Relaxed structures from a DFT study of one Ne atom in amorphous Al2SiO5

They can include metastable forms, forms that only their symmetry keeps from distorting, and reference structures, such as a clean host or a free molecule. Many lattices were held, and may come from another functional. Learned potentials proposed many of the starting structures, and made any amorphous part.

A cell of the film with one added Ne (28 Al, 1 Ne, 70 O and 14 Si atoms), relaxed in r2SCAN+rVV10:
113
Lattice="11.0831 -0.0884 0.2983 -0.0924 10.9986 0.2826 0.3009 0.2823 11.0026" pbc="T T T"
Si 1.626 8.489 0.793
O 2.965 7.59 0.914
O 0.132 1.481 0.956
Si 4.056 6.387 0.97
O 0.305 7.688 1.18
O 4.645 10.943 1.179
Al 6.801 7.767 1.274
Al 9.547 1.323 1.409
Al 1.652 2.003 1.421
O 8.858 10.69 1.36
O 5.443 6.868 1.601
O 9.499 4.87 1.724
O 7.147 3.256 1.839
O 1.829 9.751 1.767
Al 9.885 6.785 1.86
O 8.45 7.856 1.879
O 3.576 5.292 2.029
O 6.546 9.336 2.152
O 1.749 3.562 2.327
O 4.422 2.788 2.483
Al 8.311 9.51 2.474
Si 5.411 10.467 2.535
Si 3.332 3.914 2.74
O 6.371 0.684 2.818
Al 8.544 3.868 2.837
Al 6.043 2.369 2.895
O 2.108 1.007 2.982
O 9.202 2.138 2.984
Al 2.606 10.284 3.193
O 4.255 9.889 3.441
O 9.839 6.613 3.612
O 7.679 5.031 3.848
Al 0.939 4.226 3.887
O 1.27 5.897 4.115
O 8.823 9.867 4.051
O 3.102 4.052 4.346
Al 0.108 7.121 4.343
O 10.065 4.067 4.379
O 0.089 8.854 4.375
O 0.719 2.525 4.476
Si 1.445 0.942 4.566
Al 10.034 2.211 4.568
O 6.587 2.783 4.557
O 10.864 0.328 4.823
Al 9.077 5.566 4.917
O 2.094 10.322 4.934
Si 10.063 9.826 5.035
O 5.279 6.021 5.097
Al 6.575 4.595 5.193
Al 3.912 4.908 5.606
O 4 8.258 5.7
Al 7.103 1.55 5.755
O 6.747 8.195 5.804
O 8.893 1.953 5.929
O 6.902 10.843 5.859
O 10.145 6.537 6.008
O 1.99 1.257 6.109
Si 5.303 7.405 6.06
Al 2.57 9.086 6.167
O 5.214 3.962 6.348
O 7.884 5.128 6.273
Si 7.456 9.499 6.477
O 9.231 9.629 6.527
O 2.783 5.353 6.749
O 1.178 8.138 6.805
O 6.42 1.907 7.31
Si 1.226 1.2 7.515
Al 9.361 2.196 7.618
O 5.228 6.905 7.593
Al 10.606 6.994 7.601
Si 5.653 3.248 7.783
O 2.79 9.797 7.809
O 11.184 2.321 7.872
O 0.442 5.656 7.912
O 0.344 10.759 7.976
Al 8.118 5.093 8.056
Si 2.072 5.596 8.12
O 7.396 9.381 8.086
O 9.384 3.844 8.171
Al 1.21 9.068 8.414
Al 9.686 10.117 8.397
O 9.054 0.746 8.502
O 6.705 4.177 8.521
O 8.941 6.632 8.468
O 4.285 3.098 8.627
O 2.165 1.492 8.774
Al 11.075 3.916 8.838
O 10.578 8.371 8.769
O 1.956 4.088 8.9
O 2.599 6.91 8.865
Al 4.355 7.106 9.09
O 4.471 0.477 9.429
Si 2.93 2.793 9.428
Al 3.515 10.035 9.382
Ne 6.644 6.267 9.523
O 4.823 8.819 9.514
Al 6.527 9.32 9.578
Al 9.098 7.886 9.858
O 9.228 9.718 10.072
O 1.973 9.349 10.161
Al 8.691 0.314 10.32
O 6.814 10.89 10.408
Si 5.583 0.853 10.512
O 10.82 4.206 10.512
O 4.509 6.093 10.485
O 6.098 2.347 10.626
O 8.221 4.745 10.567
O 7.39 8.15 10.552
O 8.832 2.042 10.953
O 2.961 2.613 11.009
O 9.887 6.769 10.983
Al 7.505 3.238 11.076
Si 9.682 5.143 11.084

A cell of the film with one added Ne (28 Al, 1 Ne, 70 O and 14 Si atoms), relaxed in r2SCAN+rVV10:
113
Lattice="10.8393 -0.0528 -0.0692 -0.0423 11.0346 0.3796 -0.0398 0.3741 11.6081" pbc="T T T"
O 2.931 5.029 0.163
Al 4.541 9.634 0.365
O 4.225 0.33 0.533
O 2.983 8.927 0.531
Si 4.309 4.385 0.659
O 5.659 5.229 0.672
O 6.937 7.508 0.726
O 7.463 0.562 0.832
O 0.28 8.76 0.823
Al 9.788 9.822 0.848
O 10.235 0.426 0.957
Si 0.489 4.006 1.398
Si 1.717 8.966 1.529
O 0.24 5.521 1.729
O 10.118 2.969 1.789
O 5.45 9.49 1.884
O 6.96 2.914 1.992
O 1.778 3.255 1.989
Al 6.956 8.627 1.995
O 8.626 9.237 2.059
Si 7.247 1.372 2.152
Si 10.159 1.41 2.179
O 4.362 3.882 2.248
O 1.57 10.302 2.415
O 2.039 7.735 2.693
Al 4.497 10.912 2.706
O 6.081 0.623 3.047
O 3.316 1.208 3.046
O 8.69 1.229 3.023
Al 3.086 2.942 3.044
Al 6.016 3.88 3.042
Al 0.646 6.574 3.05
Al 1.874 0.178 3.46
O 0.203 1.045 3.58
O 6.723 5.315 3.567
O 10.257 7.446 3.68
O 7.252 7.902 3.651
Al 8.987 8.533 3.686
O 3.665 9.76 3.824
O 4.787 7.041 3.94
Al 3.349 7.989 3.951
O 1.519 5.549 4.158
Si 6.311 6.671 4.288
O 5.514 2.813 4.371
Al 9.338 0.58 4.627
Ne 9.228 3.884 4.582
O 3.023 3.525 4.788
O 9.015 9.876 4.797
Al 6.027 0.944 4.852
Si 1.926 4.732 5.436
O 7.744 1.151 5.542
O 5.45 10.284 5.58
O 2.086 10.872 5.561
Si 4.473 3.107 5.727
O 2.97 8.233 5.691
Al 3.65 9.936 5.718
O 6.759 6.535 5.879
O 4.718 1.483 6.019
O 5.08 4.534 6.196
O 0.813 4.076 6.388
O 10.27 11.152 6.445
O 2.773 5.684 6.484
Al 9.155 9.662 6.643
O 9.316 7.876 6.749
O 7.462 9.447 6.972
Al 1.073 10.71 7.012
Al 7.522 7.655 7.079
Al 6.539 4.987 7.163
Al 2.18 7.502 7.17
Al 7.614 1.708 7.303
O 3.582 3.01 7.267
O 7.204 3.377 7.345
Al 5.773 9.872 7.307
Al 3.672 1.088 7.474
O 1.071 8.986 7.474
O 3.95 10.325 7.516
O 1.894 0.93 7.666
Al 3.716 4.74 7.704
O 6.331 0.371 7.845
O 0.7 6.555 7.83
O 5.788 8.119 7.89
Al 0.79 4.79 8.006
O 7.703 6.136 8.095
Al 10.497 7.951 8.116
O 8.85 1.117 8.385
O 5.149 5.573 8.387
O 3.31 7.44 8.508
O 9.713 9.696 8.451
Si 4.833 7.167 8.812
O 0.26 3.154 8.912
O 2.367 4.696 8.95
Al 1.223 1.655 9.121
O 4.253 1.18 9.238
O 9.66 4.904 9.31
Si 5.763 0.491 9.375
Si 8.626 6.164 9.458
O 9.55 7.436 9.522
Si 9.606 10.934 9.461
O 0.25 0.388 9.693
O 6.619 1.632 10.057
Si 10.182 3.612 10.116
O 5.308 7.294 10.348
O 2.219 2.33 10.418
O 5.474 10.149 10.531
Al 2.336 4.165 10.627
O 7.635 5.942 10.701
O 9.129 2.691 10.784
Al 8.091 1.324 10.903
Al 3.841 1.847 10.88
O 8.811 10.7 10.926
O 4.284 3.488 11.232
O 0.518 4.191 11.289
Si 6.398 6.72 11.404

A cell of the film with one added Ne (28 Al, 1 Ne, 70 O and 14 Si atoms), relaxed in r2SCAN+rVV10:
113
Lattice="10.8393 -0.0528 -0.0692 -0.0423 11.0346 0.3796 -0.0398 0.3741 11.6081" pbc="T T T"
Al 4.52 9.609 0.364
O 4.186 0.285 0.527
O 2.966 8.891 0.537
Si 4.452 4.248 0.631
O 5.694 5.253 0.713
O 6.978 7.525 0.691
O 7.45 0.577 0.846
O 0.268 8.768 0.833
Al 9.788 9.841 0.858
O 10.227 0.455 0.954
Si 0.465 4.02 1.418
Si 1.706 8.966 1.539
O 0.242 5.548 1.707
O 10.096 2.986 1.81
O 5.447 9.476 1.877
O 6.988 2.933 2.037
O 1.761 3.276 1.993
Al 6.961 8.626 1.979
O 8.624 9.258 2.066
Si 7.239 1.385 2.167
Si 10.15 1.422 2.192
O 4.382 3.877 2.265
O 1.556 10.304 2.42
O 2.027 7.737 2.705
Al 4.493 10.912 2.693
O 6.068 0.631 3.049
O 3.307 1.219 3.033
O 8.686 1.228 3.035
Al 3.082 2.955 3.031
Al 6.022 3.886 3.076
Al 0.631 6.582 3.054
Al 1.873 0.189 3.458
O 0.202 1.056 3.582
O 6.735 5.319 3.594
O 7.25 7.907 3.641
O 10.249 7.459 3.687
Al 8.979 8.548 3.691
O 3.659 9.77 3.819
O 4.785 7.049 3.934
Al 3.35 7.998 3.946
O 1.482 5.518 4.137
Si 6.307 6.683 4.288
O 5.519 2.811 4.397
Al 9.328 0.587 4.636
O 3.007 3.517 4.788
O 9.007 9.884 4.809
Al 6.016 0.951 4.858
Si 1.899 4.723 5.424
O 7.737 1.156 5.551
O 5.444 10.286 5.579
O 2.083 10.887 5.562
Si 4.459 3.108 5.734
O 2.964 8.243 5.682
Al 3.643 9.945 5.715
O 6.744 6.556 5.881
O 4.697 1.482 6.023
O 5.058 4.547 6.184
O 0.775 4.077 6.376
O 10.269 11.163 6.448
O 2.748 5.691 6.452
Al 9.148 9.679 6.655
O 9.308 7.895 6.756
O 7.458 9.456 6.983
Al 1.073 10.725 7.015
Al 7.515 7.665 7.081
Al 6.518 4.992 7.152
Al 2.17 7.509 7.154
Al 7.603 1.711 7.316
O 3.574 3.021 7.279
O 7.183 3.38 7.347
Al 5.763 9.868 7.303
Al 3.676 1.084 7.483
O 1.075 9.001 7.476
O 3.942 10.32 7.516
O 1.898 0.934 7.685
Al 3.687 4.762 7.684
O 6.324 0.36 7.838
O 0.676 6.577 7.792
O 5.783 8.12 7.898
Al 0.718 4.816 7.978
O 7.693 6.136 8.082
Al 10.495 7.973 8.114
O 8.864 1.136 8.381
O 5.131 5.569 8.378
O 3.305 7.428 8.49
O 9.733 9.72 8.468
Si 4.828 7.161 8.812
O 0.276 3.147 8.946
O 2.304 4.74 8.901
O 4.255 1.162 9.243
Al 1.274 1.671 9.156
O 9.675 4.906 9.247
Si 5.757 0.451 9.37
Si 8.62 6.164 9.435
O 9.541 7.436 9.509
Si 9.626 10.965 9.473
O 0.264 0.43 9.728
O 6.629 1.576 10.045
Si 10.145 3.614 10.101
O 5.31 7.268 10.348
O 2.314 2.414 10.42
O 5.45 10.111 10.523
Al 2.185 4.214 10.556
O 7.645 5.923 10.685
Ne 1.359 7.217 10.659
O 9.078 2.725 10.782
Al 8.081 1.325 10.921
Al 3.929 1.867 10.898
O 8.824 10.719 10.932
O 0.465 4.216 11.291
O 4.704 3.311 11.371
Si 6.415 6.714 11.404
O 3.03 5.208 11.678

A cell of the film with one added Ne (28 Al, 1 Ne, 70 O and 14 Si atoms), relaxed in r2SCAN+rVV10:
113
Lattice="10.8393 -0.0528 -0.0692 -0.0423 11.0346 0.3796 -0.0398 0.3741 11.6081" pbc="T T T"
Al 4.521 9.606 0.36
O 4.188 0.284 0.526
O 2.966 8.887 0.527
Si 4.441 4.259 0.631
O 5.687 5.258 0.715
O 6.96 7.541 0.677
O 7.447 0.578 0.845
O 0.268 8.765 0.825
Al 9.787 9.838 0.856
O 10.224 0.453 0.952
Si 0.497 4.006 1.408
Si 1.706 8.966 1.528
Ne 8.52 5.337 1.685
O 0.326 5.539 1.688
O 10.117 2.989 1.813
O 5.441 9.475 1.88
O 6.983 2.93 2.044
O 1.78 3.235 1.974
Al 6.956 8.626 1.978
O 8.622 9.253 2.062
Si 7.242 1.383 2.169
Si 10.159 1.422 2.19
O 4.376 3.881 2.264
O 1.56 10.308 2.406
O 2.026 7.747 2.705
Al 4.495 10.909 2.694
O 3.319 1.21 3.04
O 8.692 1.23 3.032
Al 3.091 2.944 3.034
Al 0.647 6.578 3.044
O 6.074 0.623 3.051
Al 6.009 3.878 3.08
Al 1.882 0.179 3.454
O 0.208 1.046 3.58
O 6.702 5.303 3.634
O 7.247 7.893 3.635
O 10.232 7.426 3.659
Al 8.978 8.533 3.684
O 3.649 9.773 3.822
O 4.777 7.058 3.936
Al 3.342 8.002 3.95
O 1.496 5.527 4.14
Si 6.294 6.684 4.297
O 5.501 2.798 4.393
Al 9.331 0.578 4.63
O 3.006 3.514 4.789
O 9.014 9.872 4.801
Al 6.014 0.946 4.859
Si 1.904 4.725 5.425
O 7.737 1.151 5.546
O 5.439 10.284 5.58
O 2.082 10.886 5.563
Si 4.455 3.101 5.739
O 2.959 8.243 5.687
Al 3.64 9.944 5.72
O 6.731 6.564 5.889
O 4.708 1.48 6.039
O 5.058 4.537 6.192
O 0.774 4.082 6.372
O 10.266 11.158 6.446
O 2.751 5.691 6.457
Al 9.148 9.674 6.652
O 9.308 7.891 6.759
O 7.456 9.454 6.973
Al 1.07 10.723 7.014
Al 7.513 7.666 7.083
Al 6.518 4.991 7.156
Al 2.169 7.51 7.161
Al 7.605 1.71 7.311
O 3.564 3.017 7.278
O 7.186 3.38 7.345
Al 5.763 9.869 7.305
Al 3.674 1.081 7.488
O 1.069 9 7.475
O 3.942 10.319 7.52
O 1.895 0.93 7.685
Al 3.691 4.758 7.684
O 6.33 0.357 7.84
O 0.677 6.575 7.803
O 5.784 8.126 7.909
Al 0.724 4.812 7.976
O 7.697 6.136 8.078
Al 10.493 7.971 8.118
O 8.867 1.137 8.377
O 5.128 5.577 8.377
O 3.298 7.442 8.501
O 9.726 9.716 8.468
Si 4.82 7.168 8.815
O 0.273 3.149 8.939
O 2.309 4.739 8.9
O 4.259 1.163 9.243
Al 1.269 1.67 9.151
O 9.663 4.901 9.256
Si 5.763 0.455 9.37
Si 8.617 6.165 9.436
O 9.55 7.43 9.518
Si 9.623 10.964 9.471
O 0.261 0.43 9.725
O 6.633 1.586 10.04
Si 10.145 3.611 10.1
O 2.312 2.41 10.412
O 5.284 7.274 10.354
O 5.459 10.117 10.525
Al 2.194 4.211 10.553
O 7.621 5.936 10.67
O 9.085 2.72 10.788
Al 8.082 1.325 10.921
Al 3.925 1.866 10.899
O 8.82 10.719 10.931
O 0.473 4.207 11.284
O 4.685 3.322 11.366
Si 6.398 6.724 11.399
O 3.02 5.222 11.675

A cell of the film with one added Ne (28 Al, 1 Ne, 70 O and 14 Si atoms), relaxed in r2SCAN+rVV10:
113
Lattice="10.8393 -0.0528 -0.0692 -0.0423 11.0346 0.3796 -0.0398 0.3741 11.6081" pbc="T T T"
O 2.9 8.95 0.387
Al 4.482 9.587 0.472
O 4.192 0.285 0.595
O 5.698 5.066 0.641
Si 4.336 4.246 0.683
O 0.211 8.8 0.728
O 7.448 0.664 0.796
Al 9.699 9.818 0.767
O 10.172 0.408 0.879
O 6.752 7.431 0.88
Si 0.597 3.898 1.315
Si 1.657 9.046 1.409
O 10.179 2.929 1.721
O 1.869 3.026 1.753
O 0.457 5.374 1.829
Al 6.869 8.629 2.045
O 8.54 9.237 1.995
O 5.356 9.459 2.009
Si 10.196 1.371 2.12
O 6.984 2.943 2.133
Si 7.276 1.397 2.163
O 4.366 3.767 2.289
O 1.553 10.414 2.253
O 1.955 7.842 2.555
Al 4.461 10.878 2.789
O 6.12 0.602 3.031
O 8.738 1.216 2.988
Al 0.667 6.643 2.968
O 3.363 1.166 3.135
Al 2.998 2.885 3.058
Al 5.956 3.825 3.175
O 0.237 0.993 3.523
O 10.142 7.346 3.528
O 6.59 5.316 3.637
Al 8.96 8.519 3.614
O 7.214 7.916 3.679
O 3.445 9.705 3.823
Al 1.889 11.097 3.804
O 4.708 7.12 4.033
Al 3.091 7.789 4.038
O 1.8 6.171 4.274
Si 6.229 6.712 4.306
O 2.623 3.68 4.542
Al 9.474 0.57 4.564
O 5.625 2.7 4.573
O 9.164 9.856 4.708
Al 6.158 0.838 4.824
Si 1.903 4.905 5.303
O 7.862 1.043 5.489
O 5.346 10.292 5.485
O 2.053 10.871 5.566
Al 3.578 9.904 5.677
O 2.903 8.237 5.789
O 6.778 6.588 5.883
O 5.082 4.681 6.115
Si 5.364 3.065 6.209
O 0.639 4.38 6.184
O 10.31 11.154 6.438
O 5.532 1.388 6.508
O 2.703 5.643 6.571
O 7.413 9.391 6.644
Al 9.148 9.674 6.551
O 9.363 7.89 6.753
Al 1.109 10.797 7.049
O 6.856 3.34 7.074
Al 6.505 5.214 7.124
Al 7.583 7.684 7.055
Al 7.402 1.491 7.238
Al 5.77 9.8 7.228
O 3.989 2.916 7.255
Al 2.164 7.622 7.306
Al 3.839 1.053 7.533
O 3.973 10.344 7.451
O 2.035 1.063 7.586
Al 3.789 4.702 7.585
O 1.062 9.103 7.621
Al 0.967 4.905 7.842
O 5.854 8.126 7.944
O 0.74 6.656 7.954
O 7.72 6.172 8.111
Al 10.479 8.044 8.166
O 8.789 1.249 8.259
O 5.142 5.625 8.34
O 9.491 9.732 8.383
O 6.484 10.942 8.442
O 3.344 7.544 8.572
O 0.302 3.283 8.789
Si 4.849 7.195 8.85
O 2.488 4.602 8.866
Al 1.227 1.745 8.986
O 4.338 0.971 9.296
Si 9.516 11.032 9.318
O 0.222 0.436 9.382
O 9.575 4.952 9.355
Si 8.627 6.243 9.506
O 9.545 7.516 9.559
Ne 6.589 3.975 9.825
Si 5.813 11.292 9.875
O 6.672 1.525 9.988
Si 10.229 3.673 10.026
O 2.238 2.28 10.32
O 5.282 7.231 10.391
Al 2.419 4.108 10.569
O 9.224 2.685 10.684
O 7.671 6.085 10.771
O 5.564 10.01 10.772
O 8.817 10.777 10.831
Al 8.136 1.38 10.89
Al 3.813 1.726 10.882
O 4.284 3.362 11.239
O 0.577 4.213 11.201
Si 6.347 6.676 11.472
O 2.963 5.327 11.743

A cell of the film with one added Ne (28 Al, 1 Ne, 70 O and 14 Si atoms), relaxed in r2SCAN+rVV10:
113
Lattice="10.8393 -0.0528 -0.0692 -0.0423 11.0346 0.3796 -0.0398 0.3741 11.6081" pbc="T T T"
O 2.978 4.951 0.193
O 2.87 8.97 0.425
Al 4.456 9.602 0.497
O 4.184 0.294 0.645
Si 4.317 4.258 0.743
O 5.659 5.115 0.741
O 7.408 0.679 0.825
O 6.886 7.413 0.84
O 0.182 8.821 0.768
Al 9.669 9.843 0.809
O 10.156 0.427 0.921
Si 0.572 3.901 1.374
Si 1.629 9.056 1.452
O 10.152 2.937 1.782
O 1.841 3.026 1.815
O 0.43 5.379 1.881
Al 6.863 8.601 2.036
O 8.515 9.263 2.041
O 5.338 9.422 2.022
Si 7.248 1.39 2.207
Si 10.172 1.375 2.172
O 6.958 2.937 2.188
O 4.34 3.763 2.342
O 1.533 10.418 2.306
O 1.923 7.848 2.598
Al 4.446 10.861 2.831
O 8.709 1.202 3.029
Al 0.636 6.65 3.019
O 6.097 0.586 3.076
Al 2.974 2.886 3.117
O 3.345 1.165 3.186
Al 5.929 3.821 3.226
O 0.209 0.993 3.576
O 10.105 7.351 3.57
O 6.559 5.315 3.68
O 7.181 7.907 3.689
Al 8.924 8.527 3.652
O 3.434 9.701 3.87
Al 1.871 11.102 3.855
O 4.674 7.116 4.067
Al 3.061 7.791 4.085
O 1.764 6.182 4.331
Si 6.196 6.716 4.338
Al 9.446 0.563 4.612
O 5.598 2.697 4.621
O 2.593 3.692 4.596
Ne 9.027 3.869 4.572
O 9.131 9.85 4.763
Al 6.131 0.831 4.873
Si 1.884 4.921 5.367
O 7.834 1.042 5.537
O 5.332 10.28 5.542
O 2.039 10.871 5.617
Al 3.563 9.899 5.729
O 2.876 8.24 5.837
O 6.742 6.597 5.916
O 5.053 4.678 6.162
Si 5.327 3.06 6.256
O 0.628 4.395 6.259
O 5.489 1.385 6.549
O 10.29 11.148 6.485
O 2.699 5.669 6.616
Al 9.133 9.67 6.608
O 7.399 9.389 6.711
O 9.347 7.889 6.811
O 6.823 3.332 7.122
Al 7.566 7.675 7.095
Al 1.089 10.787 7.098
Al 6.476 5.205 7.155
Al 7.385 1.5 7.284
O 3.953 2.918 7.303
Al 5.756 9.797 7.291
Al 2.143 7.612 7.356
O 3.959 10.336 7.509
O 2.013 1.045 7.649
Al 3.817 1.049 7.579
Al 3.759 4.706 7.64
O 1.04 9.097 7.677
Al 0.909 4.905 7.925
O 0.716 6.661 8.029
O 5.847 8.113 8.002
O 7.716 6.133 8.107
Al 10.447 8.043 8.239
O 8.78 1.26 8.3
O 5.134 5.603 8.408
O 9.485 9.737 8.447
O 6.471 10.965 8.49
O 3.334 7.532 8.618
O 0.293 3.255 8.852
O 2.455 4.613 8.919
Si 4.838 7.182 8.904
Al 1.224 1.728 9.059
O 4.314 0.987 9.345
O 9.617 4.957 9.355
Si 9.497 11.045 9.374
Si 5.843 0.303 9.538
O 0.198 0.442 9.47
Si 8.589 6.192 9.517
O 9.453 7.503 9.604
O 6.639 1.605 10.002
Si 10.217 3.671 10.076
O 2.236 2.291 10.385
O 5.266 7.238 10.448
Al 2.395 4.118 10.621
O 9.179 2.726 10.74
O 7.578 5.917 10.727
O 5.566 10.054 10.82
Al 8.092 1.419 10.924
Al 3.818 1.751 10.938
O 8.774 10.808 10.877
O 4.302 3.384 11.286
O 0.555 4.211 11.258
Si 6.351 6.646 11.495

A cell of the film with one added Ne (28 Al, 1 Ne, 70 O and 14 Si atoms), relaxed in r2SCAN+rVV10:
113
Lattice="10.927 -0.2138 -0.2099 -0.2138 11.1289 -0.0588 -0.2099 -0.0588 11.3736" pbc="T T T"
O 1.278 4.697 0.008
Al 5.719 8.301 0.05
O 2.982 0.139 0.09
O 9.63 4.753 0.099
O 3.802 4.402 0.227
Al 8.445 3.472 0.306
O 10.67 2.099 0.482
O 6.947 4.361 0.487
O 2.619 6.771 0.725
Si 3.154 9.819 0.662
Al 1.231 1.081 0.789
Si 1.212 7.615 0.85
Al 5.343 3.754 0.937
Si 2.501 5.154 0.865
O 1.672 9.141 0.884
Al 6.819 1.072 1.183
Al 6.599 6.079 1.197
O 8.283 6.773 1.348
O 8.291 2.041 1.425
Al 9.824 5.967 1.39
O 2.259 2.089 1.737
O 6.097 7.838 1.747
O 5.642 2.282 1.84
O 8.567 9.603 1.837
O 0.047 0.265 2.002
Al 9.956 1.628 2.016
O 6.198 10.871 2.134
O 0.549 6.895 2.202
O 3.728 9.889 2.176
O 5.419 5.106 2.271
Al 7.741 8.167 2.334
O 2.352 4.799 2.464
Si 9.767 10.24 2.644
O 9.479 4.916 2.731
Al 1.772 3.131 2.985
Si 4.957 10.419 3.038
O -0.019 2.986 3.247
O 9.341 0.533 3.477
Al 5.644 2.203 3.615
O 10.364 9.155 3.591
Al 1.754 6.27 3.66
O 4.625 0.709 3.821
Si 10.362 4.167 3.804
Al 4.944 5.327 3.99
O 7.948 7.651 3.968
O 7.208 1.906 4.227
O 5.324 9.385 4.246
O 1.871 10.494 4.312
O 2.453 2.417 4.43
O 3.483 6.307 4.375
O 4.839 3.523 4.488
O 0.813 5.053 4.462
Al 2.973 0.721 4.598
O 1.568 7.726 4.714
Si 8.301 0.873 4.754
Al 0.775 9.304 4.848
O 9.466 3.753 5.045
O 6.096 6.082 5.006
O 7.443 10.607 5.125
Si 7.399 6.967 5.293
Si 6.188 9.732 5.61
Al 3.627 2.863 5.673
Al 2.995 7.51 5.746
O 9.142 1.418 6.018
O 6.919 8.365 6.228
O 3.593 1.149 6.25
O 8.397 6.209 6.285
Si 9.744 2.888 6.369
O 0.265 9.486 6.498
O 5.229 10.351 6.691
O 3.312 3.998 6.831
O 2.847 9.08 6.757
O 0.379 2.993 6.952
O 3.099 6.597 7.195
Al 3.69 10.86 7.325
O 8.802 3.643 7.473
Si 1.383 9.325 7.616
Ne 10.122 -0.096 7.945
Si 3.228 5.198 7.862
Al 8.68 5.68 7.911
Al 7.261 8.397 8.089
O 1.986 10.742 8.226
O 6.319 2.107 8.43
Al 1.173 3.172 8.468
O 5.918 7.435 8.492
O 8.756 7.521 8.563
O 7.279 10.081 8.55
Al 7.607 3.236 8.698
O 0.857 8.363 8.795
O 2.07 4.683 8.911
O 7.282 4.986 8.882
O 10.238 5.553 8.853
O 4.463 4.931 8.961
O 4.333 0.431 9.06
Al 10.401 7.314 9.229
O 2.519 2.305 9.274
Al 5.881 5.983 9.342
Si 5.489 1.419 9.618
O -0.182 3.082 9.551
Al 2.368 0.578 9.768
Al 3.499 3.655 9.927
O 8.393 2.612 10.128
Si 7.404 10.435 10.108
Al 9.997 1.458 10.245
Al 10.592 4.413 10.182
O 0.682 0.743 10.418
O 8.987 0.023 10.512
O 4.873 2.623 10.562
O 6.442 0.577 10.743
O 6.873 9.185 10.936
O 5.659 6.503 10.999
O 3.979 8.983 11.114
O -0.235 7.343 11.202

A cell of the film with one added Ne (28 Al, 1 Ne, 70 O and 14 Si atoms), relaxed in r2SCAN+rVV10:
113
Lattice="10.927 -0.2138 -0.2099 -0.2138 11.1289 -0.0588 -0.2099 -0.0588 11.3736" pbc="T T T"
O 1.289 4.701 0.002
Al 5.729 8.305 0.04
O 2.986 0.137 0.09
O 9.646 4.748 0.125
O 3.808 4.403 0.224
Al 8.452 3.472 0.317
O 10.674 2.085 0.483
O 6.955 4.364 0.491
O 2.622 6.772 0.736
Si 3.158 9.815 0.656
Al 1.229 1.072 0.786
Al 5.349 3.755 0.934
Si 2.507 5.154 0.868
Si 1.213 7.615 0.85
O 1.675 9.141 0.878
Al 6.824 1.067 1.184
Al 6.6 6.085 1.193
O 8.285 6.778 1.347
O 8.294 2.037 1.43
Al 9.819 5.965 1.415
O 2.261 2.084 1.728
O 6.101 7.846 1.739
O 5.651 2.282 1.836
O 8.562 9.615 1.845
O 0.045 0.265 2.016
Al 9.958 1.626 2.019
O 6.196 10.872 2.14
O 5.409 5.118 2.25
O 0.545 6.9 2.207
O 3.729 9.881 2.17
Al 7.741 8.173 2.334
O 2.346 4.796 2.466
Si 9.759 10.249 2.662
O 9.465 4.93 2.764
Al 1.768 3.126 2.972
Si 4.952 10.415 3.036
O -0.024 2.998 3.232
O 9.336 0.547 3.493
Al 5.633 2.2 3.609
O 10.347 9.165 3.614
Al 1.73 6.279 3.67
O 4.614 0.707 3.815
Si 10.357 4.162 3.817
Al 4.91 5.341 3.958
O 7.958 7.649 3.966
O 5.316 9.381 4.243
O 7.19 1.912 4.258
O 1.877 10.469 4.31
O 2.414 2.396 4.425
O 4.781 3.527 4.427
O 3.459 6.331 4.36
O 0.806 5.051 4.474
Al 2.963 0.708 4.595
O 1.525 7.719 4.749
Si 8.293 0.877 4.775
Al 0.757 9.312 4.871
O 6.07 6.105 4.959
O 9.473 3.713 5.055
O 7.433 10.605 5.12
Si 7.383 6.963 5.279
Al 3.595 2.866 5.647
Si 6.179 9.729 5.607
Al 2.977 7.519 5.75
O 9.136 1.394 6.056
O 3.588 1.155 6.242
O 6.912 8.361 6.218
O 8.357 6.184 6.282
Si 9.761 2.862 6.389
Ne 6.369 3.883 6.458
O 0.242 9.545 6.517
O 5.218 10.347 6.686
O 3.329 4.009 6.809
O 2.825 9.088 6.753
O 0.398 2.966 6.958
O 3.13 6.604 7.193
Al 3.687 10.871 7.324
O 8.842 3.637 7.498
Si 1.37 9.349 7.621
Si 3.249 5.199 7.851
Al 8.69 5.675 7.909
Al 7.27 8.388 8.073
O 1.994 10.754 8.23
O 6.355 2.087 8.451
Al 1.185 3.175 8.476
O 5.933 7.421 8.482
O 8.768 7.516 8.545
O 7.275 10.072 8.532
Al 7.631 3.23 8.712
O 0.857 8.37 8.79
O 2.089 4.685 8.899
O 7.307 4.98 8.902
O 10.247 5.554 8.858
O 4.484 4.921 8.95
O 4.341 0.436 9.062
Al 10.407 7.316 9.228
O 2.531 2.31 9.278
Al 5.899 5.975 9.342
Si 5.503 1.414 9.626
O -0.168 3.089 9.559
Al 2.379 0.585 9.772
Al 3.513 3.658 9.923
O 8.413 2.614 10.143
Si 7.414 10.43 10.087
Al 10.007 1.461 10.239
Al 10.595 4.418 10.191
O 0.688 0.741 10.409
O 9.004 0.018 10.46
O 4.887 2.625 10.563
O 6.454 0.567 10.748
O 6.89 9.181 10.925
O 5.665 6.506 10.993
O 3.987 8.986 11.106
O -0.229 7.344 11.199
